Calculated properties

Compound  System  Functional  Remark  Result
clean Co(0001) surface  reaction MoO2Cl2 → MoO2Cl* + Cl* at a full inhibitor layer of (dimethylamino)trimethylsilane (bound by SiMe3(NMe2) → SiC5H14N* + ½ H2; 2.0 per nm²), A = 1.47 nm², P = 10 Pa  transition-state theory on r²SCAN+rVV10  not checked against measurements; from a constrained structure, not a true saddle; the product can fall back, so it assumes a further step that takes 1 s; with estimated vibrations  log10 of the site-normalized net reaction rate in s⁻¹ at 250 °C, with competing channels neglected 2.4; log10 of the site-normalized net reaction rate in s⁻¹ at 400 °C, with competing channels neglected 1.9; log10 of the site-normalized net reaction rate in s⁻¹ at 550 °C, with competing channels neglected 1.5
(101) face of α-cristobalite (SiO2) bearing 4.9 single silanol groups per square nanometer  reaction O-[C3H9Si]* + MoO2Cl2 → O-MoOCl2(O[C3H9Si])* at a full inhibitor layer of (dimethylamino)trimethylsilane (bound by SiMe3(NMe2) + H* → SiC3H9* + C2H7N; 2.5 per nm²), less one molecule per cell,, A = 1.63 nm², P = 10 Pa  transition-state theory on ωB97M-V//r²SCAN+rVV10  not checked against measurements; the product can fall back, so it assumes a further step that takes 1 s; with estimated vibrations  log10 of the site-normalized net reaction rate in s⁻¹ at 250 °C, with competing channels neglected -15.4; log10 of the site-normalized net reaction rate in s⁻¹ at 400 °C, with competing channels neglected -12.2; log10 of the site-normalized net reaction rate in s⁻¹ at 550 °C, with competing channels neglected -11.5
clean Cu(111) surface  reaction HfCl4 → HfCl3* + Cl* at a full inhibitor layer of benzotriazole (bound by benzotriazole → C6H4N3* + ½ H2; 4.7 per nm²), A = 1.48 nm², P = 10 Pa  transition-state theory on optB88-vdW//r²SCAN+rVV10  not checked against measurements; from a constrained structure, not a true saddle; the product can fall back, so it assumes a further step that takes 1 s; with estimated vibrations  log10 of the site-normalized net reaction rate in s⁻¹ at 150 °C, with competing channels neglected -39.1; log10 of the site-normalized net reaction rate in s⁻¹ at 250 °C, with competing channels neglected -33.9; log10 of the site-normalized net reaction rate in s⁻¹ at 350 °C, with competing channels neglected -30.4
a-Al2O3 with an OH site density of 7.2 sites/nm²  reaction O-H* + Mo(MeCp)(CO)2(NO) → O-Mo(CO)2(NO)* + MeCpH (Mo(MeCp)(CO)2(NO) = dicarbonyl(methylcyclopentadienyl)(nitrosyl)molybdenum) at a full inhibitor layer of bis(dimethylamino)dimethylsilane (bound by SiMe2(NMe2)2 + H* → SiC4H12N* + C2H7N; 1.8 per nm²), A = 1.11 nm², P = 10 Pa  transition-state theory on optB88-vdW//r²SCAN+rVV10  not checked against measurements; an unconfirmed saddle; one patch of a glass that a learned potential made; the slab has a lower form; with estimated vibrations  log10 of the site-normalized net reaction rate in s⁻¹ at 150 °C, with competing channels neglected -18.5; log10 of the site-normalized net reaction rate in s⁻¹ at 250 °C, with competing channels neglected -15.4; log10 of the site-normalized net reaction rate in s⁻¹ at 350 °C, with competing channels neglected -13.3
bare Mo(110)  reaction toluidine → C7H8N* + H* (by C-H scission; toluidine = p-toluidine), 1.12 nm² cell, gas at 10 Pa  transition-state theory on optB88-vdW//r²SCAN+rVV10  r2SCAN+rVV10 missed its lab check on sticking probabilities  log10 of the site-normalized net reaction rate in s⁻¹ at 150 °C, with competing channels neglected 4.4; log10 of the site-normalized net reaction rate in s⁻¹ at 250 °C, with competing channels neglected 4.3; log10 of the site-normalized net reaction rate in s⁻¹ at 350 °C, with competing channels neglected 4.3; log10 of the site-normalized net reaction rate in s⁻¹ at 450 °C, with competing channels neglected 4.3
a-Ta2O5 with an OH site density of 4.7 sites/nm²  reaction [C2H3O2]H* + Ru(EtCp)2 → [C2H3O2]Ru(EtCp)* + EtCpH (Ru(EtCp)2 = bis(ethylcyclopentadienyl)ruthenium) at a full inhibitor layer of acetic acid (bound by AcOH + OH* → C2H3O2* + H2O; 3.9 per nm²), A = 1.27 nm², P = 10 Pa  transition-state theory on HSE06-D3(BJ)//r²SCAN+rVV10  not checked against measurements; one patch of a glass that a learned potential made; the reference layer relaxed to a lower form; the slab has a lower form; with estimated vibrations  log10 of the site-normalized net reaction rate in s⁻¹ at 150 °C, with competing channels neglected -12.4; log10 of the site-normalized net reaction rate in s⁻¹ at 250 °C, with competing channels neglected -10.0; log10 of the site-normalized net reaction rate in s⁻¹ at 350 °C, with competing channels neglected -8.5
clean Ru(0001) surface  reaction ethanedithiol → C2H5S2* + H* (by S-H scission; ethanedithiol = 1,2-ethanedithiol), A = 1.01 nm², P = 10 Pa  transition-state theory on rev-vdW-DF2//r²SCAN+rVV10  this method missed its lab check on sticking probabilities; an upper limit; no saddle was found  log10 of the site-normalized net reaction rate in s⁻¹ at 150 °C, with competing channels neglected 4.4; log10 of the site-normalized net reaction rate in s⁻¹ at 250 °C, with competing channels neglected 4.4; log10 of the site-normalized net reaction rate in s⁻¹ at 350 °C, with competing channels neglected 4.3; log10 of the site-normalized net reaction rate in s⁻¹ at 450 °C, with competing channels neglected 4.3
OH-terminated disordered RuO2 layer on Ru(0001) at 3.8 OH/nm², modelling native ruthenium oxide  reaction Ru(EtCp)2 → C14H17Ru* + H* (by C-H scission; Ru(EtCp)2 = bis(ethylcyclopentadienyl)ruthenium) at a full inhibitor layer of (dimethylamino)trimethylsilane (bound by SiMe3(NMe2) + H* → SiC3H9* + C2H7N; 2.5 per nm²), A = 1.57 nm², P = 10 Pa  transition-state theory on rev-vdW-DF2//r²SCAN+rVV10  not checked against measurements; a product has no bond to the surface, and might desorb; from a constrained structure, not a true saddle; its electronic state is in doubt; one patch of a glass that a learned potential made; the product can fall back, so it assumes a further step that takes 1 s; with estimated vibrations  log10 of the site-normalized net reaction rate in s⁻¹ at 150 °C, with competing channels neglected -34.7; log10 of the site-normalized net reaction rate in s⁻¹ at 250 °C, with competing channels neglected -31.0; log10 of the site-normalized net reaction rate in s⁻¹ at 350 °C, with competing channels neglected -28.4
monoclinic ZrO2(-111), hydroxylated (4.5 bridging OH per nm²)  reaction O-H* + Hf(NO3)4 → O-Hf(NO3)3* + HNO3, A = 1.33 nm², P = 10 Pa  transition-state theory on optB88-vdW//r²SCAN+rVV10  r2SCAN+rVV10 missed its lab check on sticking probabilities; a higher saddle may lie on the way; a lower path may exist; includes a rearrangement of the surface; the adsorbed molecule has a nearly broken bond; the saddle may be that of another motion  log10 of the site-normalized net reaction rate in s⁻¹ at 150 °C, with competing channels neglected -9.6; log10 of the site-normalized net reaction rate in s⁻¹ at 250 °C, with competing channels neglected -4.1; log10 of the site-normalized net reaction rate in s⁻¹ at 350 °C, with competing channels neglected -0.5; log10 of the site-normalized net reaction rate in s⁻¹ at 450 °C, with competing channels neglected 1.9
clean Ir(111) surface  reaction Ru(tmm)(CO)3 → Ru(tmm)(CO)2* + CO* (Ru(tmm)(CO)3 = tricarbonyl(trimethylenemethane)ruthenium), A = 1.02 nm², P = 10 Pa  transition-state theory on rev-vdW-DF2//r²SCAN+rVV10  this method missed its lab check on sticking probabilities; the adsorbed molecule has a nearly broken bond  log10 of the site-normalized net reaction rate in s⁻¹ at 150 °C, with competing channels neglected 4.2; log10 of the site-normalized net reaction rate in s⁻¹ at 250 °C, with competing channels neglected 4.2; log10 of the site-normalized net reaction rate in s⁻¹ at 350 °C, with competing channels neglected 4.0; log10 of the site-normalized net reaction rate in s⁻¹ at 450 °C, with competing channels neglected 3.8
Si(100)-(2×1):H with one H per dimer atom  reaction AcOH → OAc* + H* (by O-H scission, opening one of the surface's Si-Si bonds; AcOH = acetic acid), A = 1.18 nm², P = 10 Pa  transition-state theory on HSE06-D3(BJ)//r²SCAN+rVV10  r2SCAN+rVV10 missed its lab check on sticking probabilities; with estimated vibrations  log10 of the site-normalized net reaction rate in s⁻¹ at 150 °C, with competing channels neglected -13.7; log10 of the site-normalized net reaction rate in s⁻¹ at 250 °C, with competing channels neglected -11.0; log10 of the site-normalized net reaction rate in s⁻¹ at 350 °C, with competing channels neglected -9.2; log10 of the site-normalized net reaction rate in s⁻¹ at 450 °C, with competing channels neglected -8.5
amorphous Si3N4 film surface with NH2 and NH site densities of 4.3 and 4.3 nm⁻², respectively  reaction N-H* + Hf(OtBu)4 → N-Hf(OtBu)3* + tBuOH (Hf(OtBu)4 = tetrakis(tert-butoxo)hafnium), A = 2.33 nm², P = 10 Pa  transition-state theory on r²SCAN+rVV10  this method missed its lab check on sticking probabilities; its edge-sharing tetrahedra may be unusually reactive; one patch of a glass that a learned potential made; the slab has a lower form  log10 of the site-normalized net reaction rate in s⁻¹ at 150 °C, with competing channels neglected 4.0; log10 of the site-normalized net reaction rate in s⁻¹ at 250 °C, with competing channels neglected 2.7; log10 of the site-normalized net reaction rate in s⁻¹ at 350 °C, with competing channels neglected 1.1; log10 of the site-normalized net reaction rate in s⁻¹ at 450 °C, with competing channels neglected 0.1
bare W(110)  reaction imidazole → N2C3H3* + H* (by N-H scission), 1.13 nm² cell, gas at 10 Pa  transition-state theory on rev-vdW-DF2//r²SCAN+rVV10  this method missed its lab check on sticking probabilities; assumes that the H is carried off; with estimated vibrations  log10 of the site-normalized net reaction rate in s⁻¹ at 150 °C, with competing channels neglected 2.4; log10 of the site-normalized net reaction rate in s⁻¹ at 250 °C, with competing channels neglected 4.2; log10 of the site-normalized net reaction rate in s⁻¹ at 350 °C, with competing channels neglected 4.4; log10 of the site-normalized net reaction rate in s⁻¹ at 450 °C, with competing channels neglected 4.4
amorphous HfO2 with 6.7 OH per nm²  reaction C5H13O3Si* + H2 → C5H14O3Si + H* at a full inhibitor layer of trimethoxy(propyl)silane (bound by Si(nPr)(OMe)3 + H* → SiC5H13O2* + CH4O; 2.5 per nm²), 1.19 nm² cell, gas at 10 Pa  transition-state theory on ωB97M-V//r²SCAN+rVV10  r2SCAN+rVV10 missed its lab check on layers' densities and losses; a higher saddle may lie on the way; an approximate top, which may be no true saddle; an unconfirmed saddle; one patch of a glass that a learned potential made; the loss may only thin the layer; the reference surface relaxed to a lower form; the saddle may be that of another motion; with estimated vibrations  log10 of the site-normalized net reaction rate in s⁻¹ at 150 °C, with competing channels neglected -21.7; log10 of the site-normalized net reaction rate in s⁻¹ at 250 °C, with competing channels neglected -15.5; log10 of the site-normalized net reaction rate in s⁻¹ at 350 °C, with competing channels neglected -11.6; log10 of the site-normalized net reaction rate in s⁻¹ at 450 °C, with competing channels neglected -9.4
clean TiN(100)  reaction [CHO2]* + Ru(EtCp)2 → EtCp* + [CHO2]Ru(EtCp)* (Ru(EtCp)2 = bis(ethylcyclopentadienyl)ruthenium) at a full inhibitor layer of HCOOH (bound by HCOOH → CHO2* + ½ H2; 5.6 per nm²), A = 1.78 nm², P = 10 Pa  transition-state theory on optB88-vdW//r²SCAN+rVV10  not checked against measurements; from a constrained structure, not a true saddle; the final products' energy is unknown; with estimated vibrations  log10 of the site-normalized net reaction rate in s⁻¹ at 150 °C, with competing channels neglected -34.3; log10 of the site-normalized net reaction rate in s⁻¹ at 250 °C, with competing channels neglected -27.9; log10 of the site-normalized net reaction rate in s⁻¹ at 350 °C, with competing channels neglected -23.6
OH-terminated a-WO3 (4.1 OH/nm²) as a model for tungsten native oxide  reaction Ru(tmm)(CO)3 → Ru(tmm)(CO)2* + CO (Ru(tmm)(CO)3 = tricarbonyl(trimethylenemethane)ruthenium) at a full inhibitor layer of trimethoxy(propyl)silane (bound by Si(nPr)(OMe)3 + H* → SiC5H13O2* + CH4O; 2.0 per nm²), A = 1.46 nm², P = 10 Pa  transition-state theory on HSE06-D3(BJ)//r²SCAN+rVV10  not checked against measurements; an unconfirmed saddle; one patch of a glass that a learned potential made; with estimated vibrations  log10 of the site-normalized net reaction rate in s⁻¹ at 150 °C, with competing channels neglected -20.4; log10 of the site-normalized net reaction rate in s⁻¹ at 250 °C, with competing channels neglected -16.7; log10 of the site-normalized net reaction rate in s⁻¹ at 350 °C, with competing channels neglected -14.1